Simulation summary

Cd₂Zn₂SSeTe₂ [Pmm2]
functional: GGA-PBE
mean electron effective mass: 0.07 electron masses

Al₂Ga₂P₃Cl₃ [C2], (100) face, 15.4 Å thick film
functional: PET-OMat-S (machine-learned potential)
surface energy: 0.39 J/m²

NbGaO₄ [I-4m2], (100) face, 5.7 Å thick film
functional: BLYP
ionization potential: 6.23 eV

Al₃AsP₂ [Cmc2₁]
functional: GGA-PBE
bulk modulus: 77 GPa

Ge3Si [P3m1], (11-20) surface, 7.9 Å film, hydrogen-capped
functional: PW91
electron affinity: 3.33 eV

In₂Sc₃N₅ [C2/m], point defect Ti_Sc (site 1 of 2), 11.1% Ti-doped
functional: GGA-PBEsol
remark: doubtful
net spin moment of the cell: 0.403 μB
largest spin moment on one atom: 0.209 μB

AlInN₂ [R3m], point defect Sn_In, 1 out of 7
functional: PBEsol+D3(BJ)
remark: doubtful: it includes the strain energy of another functional's geometry
substitution energy: 0.57 eV

beta-Si3N4 [P63/m], (0001) surface, 5.9 Å film
functional: PET-OMAD-S (machine-learned potential)
surface energy: 2.75 J/m²
measured: Si3N4 (phase not stated): mean surface energy = 1.8 J/m² (powder, clean, not oxidised)

Ti₄Si₃Ge [P2/m], point defect Ge_Si× (site 3 of 3), supercell of 32 atoms
functional: GGA-PBE
density of states within about 0.4 eV of the Fermi level: 0.579 states/eV per atom

antiperovskite Na₃OCl, point defect Va_O×, supercell of 35 atoms
functional: HSE06@PBE
theoretical gap between filled and empty levels: 1.796 eV

MnLaSi₂ [Cmcm], point defect Va_Si× (3-fold site), supercell of 32 atoms
functional: vdW-DF
density of states within about 0.4 eV of the Fermi level: 0.561 states/eV per atom
spin polarisation near the Fermi level: -20.59 %
net spin moment of the cell: 14.72 μB
largest spin moment on one atom: 1.857 μB

YLaO₃ [P2₁/m], (010) face, 3.8 Å thick film
functional: r2SCAN meta-GGA
ionization potential: 4.80 eV

Si3Ge3N8 [Pm]
functional: GGA-PBEsol
remark: doubtful
formation energy: -0.72 eV per atom

Ti₅WC₆ [C2/m]
functional: DFT-LDA
density of states within about 0.4 eV of the Fermi level: 0.274 states/eV per atom

AlGa₂In₂As₅ [R3m], (11-20) face, 6.3 Å thick film
functional: r2SCAN meta-GGA
remark: doubtful: it includes the strain energy of another functional's geometry
surface energy: 0.68 J/m²

Ga₃NAs₂ [Imm2], (100) face, 7.6 Å thick film
functional: r2SCAN meta-GGA
electron affinity: 3.98 eV